crystal  space group  theory  mean onsite force constant of the lithium atoms [N/m]  mean onsite force constant of the barium atoms [N/m]  mean onsite force constant of the boron atoms [N/m]  mean onsite force constant of the sulfur atoms [N/m]
LiBaBS3  P21/c  r²SCAN  40  57  287  149